Simulation summary

Within rev-vdW-DF2, MoNbSe3Te in P3m1, #156 (-3% biaxial strain in the (0001) plane) is found to have a mean atomic volume of 21.9 A^3/atom.

Within DFT-HSE06, Ge5Si2C in P3m1 is found to have a mean atomic volume of 19.3 A^3/atom.